Simulation summary

With r²SCAN with spin–orbit coupling, we obtain for Fe3Al2Ge (P63/mmc) a Fe orbital magnetic moment (spin quantization axis along c) of 0.054 μB and a local orbital moment on Fe for spin quantisation along the a axis of 0.050 μB. With r²SCAN+rVV10, we obtain for SiC(111)B (F-43m)/CaSnO3(01-12) (R-3) a work of separation of 2.10 J/m^2, a smallest cross-interface atomic separation of 1.63 Å and an interface dipole potential of 1.47 eV. With r²SCAN with hybrid band edges, we obtain for an a-NbO1.82N0.45/MoSe2 monolayer stack (remark: a learned potential made the glass; this method failed its lab check) an electron tunneling barrier of -0.234 eV. With r²SCAN+rVV10, we obtain for HgGeSe (P21/m) a Vzz(Hg) of 7.99 ×10²¹ V/m², a Hg-site field-gradient asymmetry parameter of 0.49, a Hg quadrupolar coupling magnitude of 74.8 MHz and a Hg NQR frequency ν_NQR (highest line) of 38.8 MHz. Calculations on BaCoN3 (C2/m) (absolute temperature 300 K) with r²SCAN yield a four-phonon percentage of the total scattering rate of heat-carrying phonons of 10 and a percent of lattice heat conduction due to interband phonon tunneling of 7. With r²SCAN with spin–orbit coupling, we obtain for electron carriers in MgS (R3m) a maximum PF/τ at 300 K of 3.9 ×10¹⁰ W/(m K² s). With r²SCAN, we obtain for the 197Au Mössbauer spectrum of CaAuAl3 (I4mm) a QS(Au) of -1.59 mm/s, a Vzz(Au) of -15.0 ×10²¹ V/m² and an Au-site field-gradient asymmetry parameter of 0.00. Calculations on the Ti_{i} defect in TiSn3O8 (Immm) (growth conditions giving the lowest defect formation energy) with r²SCAN with HSE06 band edges (remark: further charges may be stable) yield a formation energy in the +2 charge state with the Fermi level at the valence band maximum of -1.80 eV. Calculations on an a-Sc0.7Zn0.3O1.35/WS2 monolayer stack with r²SCAN (remark: a learned potential made the glass; this method failed its lab check) yield a density of the insulating layer of 4.191 g/cm^3 and a high-frequency dielectric constant of the insulator of 4.158. With r²SCAN, we obtain for Ba3Sr4Ag (P4/mmm) a Vzz(Ag) of 2.09 ×10²¹ V/m² and an Ag-site field-gradient asymmetry parameter of 0.05. With r²SCAN with spin–orbit coupling, we obtain for Sr6MgRu2O12 (C2/m) a m_orb(Ru) for M ∥ [101] of -0.013 μB and a Ru orbital moment for magnetization along the b axis of -0.013 μB. With r²SCAN, we obtain for La2O2(CO3) (C2/c) (absolute temperature 300 K) a 50% thermal conductivity accumulation frequency at 100 nm grain size of 55 cm-1 and a 90% thermal conductivity accumulation frequency at 100 nm grain size of 143 cm-1. With r²SCAN, we obtain for NiGaS2 (I212121) a root mean square displacement (RMSD) of S along the crystallographic a axis at 298 K of 0.090 Å, an rms vibrational amplitude of S in the b direction at 298 K of 0.091 Å and an rms thermal displacement of S atoms parallel to c at 298 K of 0.089 Å. Calculations on CrCo (Pm-3m) with r²SCAN yield a net spin moment of 1.52 μB per atom. With r²SCAN+rVV10, we obtain for Tl2BiNpS4 (P2/m) a mean energy of the filled neptunium 5f states measured from the valence band edge of -0.59 eV and a mean energy of the filled sulfur 3p states measured from the valence band edge of -3.37 eV. Calculations on La2AuZn3Al4 (P-4m2) with r²SCAN yield an Au quadrupolar coupling magnitude of 212 MHz and an Au NQR frequency ν_NQR (highest line) of 106 MHz.